rhombohedral Al2Li2Pt [No. 166] by DFT-r2SCAN => density ρ 6.11 g/cc, energy above the convex hull of competing phases -18 meV atom⁻¹, atomisation energy per atom 3.94 eV atom⁻¹, N(EF) 0.24 per eV per atom
tetragonal Al9C2Rb2ScSe12 [No. 115] by DFT-r2SCAN => density ρ 4.04 g/cc, energy above the convex hull of competing phases 2 meV atom⁻¹, atomisation energy per atom 4.28 eV atom⁻¹
Hf2RhPdSnAs [R3m] by DFT-r2SCAN => density ρ 10.64 g/cc, energy above the convex hull of competing phases 29 meV atom⁻¹, atomisation energy per atom 5.63 eV atom⁻¹
hexagonal Al3Hf2Mo [No. 194] by DFT-r2SCAN => density ρ 8.44 g/cc, energy above the convex hull of competing phases 27 meV atom⁻¹, atomisation energy per atom 5.28 eV atom⁻¹, N(EF) 0.76 per eV per atom
orthorhombic LaRhSe3 [No. 62] by r2SCAN+rVV10 => density ρ 7.23 g/cc, energy above the convex hull of competing phases -2 meV atom⁻¹, atomisation energy per atom 5.05 eV atom⁻¹
triclinic Cl32Dy15I15Mg2 [No. 1] by optB86b-vdW => density ρ 4.28 g/cc, energy above the convex hull of competing phases 65 meV atom⁻¹
tetragonal B2Ir2Rb [No. 139] by r2SCAN+rVV10 => density ρ 8.61 g/cc, energy above the convex hull of competing phases -48 meV atom⁻¹, atomisation energy per atom 5.99 eV atom⁻¹, N(EF) 0.24 per eV per atom
triclinic ordered Na0.5Li0.5BiO3 [No. 2] by r2SCAN+rVV10 => density ρ 6.67 g/cc, atomisation energy per atom 3.82 eV atom⁻¹